DFT results

When the splitting of an acac ligand from adsorbed Mo(acac)3, giving adsorbed Mo(acac)2 and co-adsorbed acac, on the molybdenum (110) surface precovered with 4.6 CH₃ per square nanometre (1.75 nm² cell, acac: acetylacetonate) is calculated with RPBE//rev-vdW-DF2 (remark: it binds differently on the clean surface), the change in transition-state energy from the clean surface, with both energies relative to the gas is 4.00 eV.
When the reaction Cu(P(CH3)3)(acac)* → Cu(CH3C(O)CHC(CH2)O)(P(CH3)3)* + H* on Al-terminated θ-CuAl2(001) precovered with 5.5 C2H5 per nm² (1.83 nm² cell, acac: acetylacetonate) is calculated with rev-vdW-DF2 (remark: this method missed its lab check on clean surfaces' barriers; the surface itself rearranges; the layer rearranges into a higher form than its reference, and a lower one may exist; it binds differently on the clean surface), the change in transition-state energy from the clean surface, with both energies relative to the gas is 2.74 eV.
When the reaction SiH₃N(CH₃)₂* → SiH₂N(CH₃)₂* + H* on Si-terminated CoSi₂(111) precovered with 3.6 N(CH₃)₂ per nm² (surface cell area 1.12 nm²) is calculated with r2SCAN+rVV10//rev-vdW-DF2 (remark: the same calculation in rev-vdW-DF2 missed its lab check on clean surfaces' barriers; it binds differently on the clean surface; the clean surface's value is doubtful), the change in transition-state energy from the clean surface, with both energies relative to the gas is 1.08 eV.
When CH₃OH* → CH₃O* + H* on Ru(0001) with 3.1 Me-amd per nm² (1.59 nm² cell, Me-amd: N,N'-dimethylacetamidinate) is calculated with RPBE//rev-vdW-DF2 (remark: it binds differently on the clean surface; the clean surface's cell may differ in width), the change in transition-state energy from the clean surface, with both energies relative to the gas is 1.13 eV.
When the surface reaction HCHO(ads) → HCO(ads) + H(ads) on Cp-covered Ir(111) (1.9 Cp nm⁻²) (surface cell area 1.61 nm²) is calculated with r2SCAN+rVV10//rev-vdW-DF2 (remark: the same calculation in rev-vdW-DF2 missed its lab check on clean surfaces' barriers; the layer has a lower arrangement that the search missed; the saddle is mainly another motion than the bond's breaking; the clean surface's cell may differ in width; the clean surface's value is doubtful), the change in transition-state energy from the clean surface, with both energies relative to the gas is 0.00 eV.
We ran optB88-vdW//rev-vdW-DF2 on the reaction Rh(acac)(cod)* → Rh(cod)* + acac* on Rh(111) precovered with 11.4 Al per nm² (1.57 nm² cell, acac: acetylacetonate, cod: 1,5-cyclooctadiene) (remark: the same calculation in rev-vdW-DF2 missed its lab check on clean surfaces' barriers; the layer has a lower arrangement that the search missed; the search may have missed a lower arrangement of the layer; it binds differently on the clean surface; the clean surface's value is doubtful) and found that its change in transition-state energy from the clean surface, with both energies relative to the gas is -1.98 eV.
When the reaction SiH3CH3* → CH3* + SiH3* on Co/Si-terminated CoSi(100) precovered with 3.2 Me-amd per nm² (1.56 nm² cell, Me-amd: N,N'-dimethylacetamidinate) is calculated with rev-vdW-DF2 (remark: this method missed its lab check on clean surfaces' barriers; the layer has a lower arrangement that the search missed; the clean surface was searched harder than the layer; the clean surface's cell may differ in width; the clean surface's value is doubtful), the change in transition-state energy from the clean surface, with both energies relative to the gas is 1.12 eV.
When the decomposition of adsorbed AlH(CH₃)₂ to adsorbed AlH(CH₃) and CH₃ over Al/Ir-terminated IrAl(110) with 15.6 preadsorbed iridium atoms per square nanometer (surface cell area 1.02 nm²) is calculated with optB88-vdW//rev-vdW-DF2 (remark: the same calculation in rev-vdW-DF2 missed its lab check on clean surfaces' barriers; the clean surface was searched harder than the layer; the clean surface's value is doubtful; further bonds break past the saddle), the change in transition-state energy from the clean surface, with both energies relative to the gas is -0.49 eV.
We ran r2SCAN+rVV10//rev-vdW-DF2 on the reaction Ti(CH3CH(CH3)O)4* → Ti(CH3CH(CH3)O)3(CH3C(CH3)O)* + H* on Si-terminated C54-TiSi2(111) precovered with 7.7 Cl per nm² (1.82 nm² cell) (remark: the same calculation in rev-vdW-DF2 missed its lab check on clean surfaces' barriers; the surface itself rearranges; the layer rearranges into a higher form than its reference, and a lower one may exist; may include a further rebuilding of the surface; it binds differently on the clean surface) and found that its change in transition-state energy from the clean surface, with both energies relative to the gas is 1.51 eV.
We ran rev-vdW-DF2 on the transfer of one hydrogen atom from Si₂H₆* to the surface, leaving SiH₃SiH₂*, on NiSi(111) (Ni/Si-terminated, 1.7 preadsorbed CH₂CHCH₂/nm²) (surface cell area 1.16 nm²) (remark: this method missed its lab check on clean surfaces' barriers; it binds differently on the clean surface; the clean surface's value is doubtful) and found that its change in transition-state energy from the clean surface, with both energies relative to the gas is 0.05 eV.
We ran rev-vdW-DF2 on SiH₂Cl₂(ads) → SiHCl₂(ads) + H(ads) on Si-terminated tetragonal WSi₂(112), N(CH₃)₂-precovered at 4.0 nm⁻² (surface cell area 1.24 nm²) (remark: this method missed its lab check on clean surfaces' barriers; the barrier may be too high, as the path starts above the reactants' lowest state; it binds differently on the clean surface) and found that its change in transition-state energy from the clean surface, with both energies relative to the gas is 0.70 eV.
We ran rev-vdW-DF2 on the reaction Si3H8* → SiH3SiH2* + SiH3* on Si-terminated NbSi2(10-12) precovered with 6.5 Br per nm² (1.53 nm² cell) (remark: this method missed its lab check on clean surfaces' barriers; the surface itself rearranges; the layer rearranges into a higher form than its reference, and a lower one may exist; only an estimate, as no saddle converged; it binds differently on the clean surface; the clean surface's value is doubtful) and found that its change in transition-state energy from the clean surface, with both energies relative to the gas is 3.23 eV.
When the elementary step Ta(CH₃)₃Cl₂* → Ta(CH₂)(CH₃)₂Cl₂* + H* on the Al-terminated (110) surface of Al₃Ta at a preadsorbed Al coverage of 17.2 nm⁻² (surface cell area 1.4 nm²) is calculated with optB88-vdW//rev-vdW-DF2 (remark: the same calculation in rev-vdW-DF2 missed its lab check on clean surfaces' barriers; the barrier may be too high, as the path starts above the reactants' lowest state; a lower path, on which other bonds change too, may exist; it binds differently on the clean surface), the change in transition-state energy from the clean surface, with both energies relative to the gas is 0.83 eV.
When the reaction TiF4* → TiF3* + F* on Al-terminated Al3Ti(110) precovered with 17.1 Al per nm² (1.4 nm² cell) is calculated with r2SCAN+rVV10//rev-vdW-DF2 (remark: the same calculation in rev-vdW-DF2 missed its lab check on clean surfaces' barriers; a structure isn't fully relaxed; DFT didn't follow the whole path; it binds differently on the clean surface), the change in transition-state energy from the clean surface, with both energies relative to the gas is 0.87 eV.
We ran optB88-vdW//rev-vdW-DF2 on the reaction Mo(C6H6)* → Mo(cyclo[CCHCHCHCHCH])* + H* on Si-terminated Mo3Si(110) precovered with 17.7 Si per nm² (1.35 nm² cell) (remark: the same calculation in rev-vdW-DF2 missed its lab check on clean surfaces' barriers; the barrier may be far too high, as the path may not begin at the reactant's lowest pose; the surface itself rearranges; the search may have missed a lower arrangement of the layer; the barrier may be too low, as DFT didn't follow the whole path; it binds differently on the clean surface) and found that its change in transition-state energy from the clean surface, with both energies relative to the gas is -0.11 eV.
We ran optB88-vdW//rev-vdW-DF2 on the surface step SiH₄* + Cl* → SiH₃* + HCl* on the Si-terminated (112) surface of tetragonal MoSi₂ with 8.1 pre-adsorbed Cl per nm² (surface cell area 1.24 nm²) (remark: the same calculation in rev-vdW-DF2 missed its lab check on clean surfaces' barriers; the layer has a lower arrangement that the search missed; the barrier may be too high, as the path starts above the reactants' lowest state; the surface itself rearranges; the layer rearranges into a higher form than its reference, and a lower one may exist; may include a further rebuilding of the surface) and found that its change in transition-state energy from the clean surface, with both energies relative to the gas is 1.82 eV.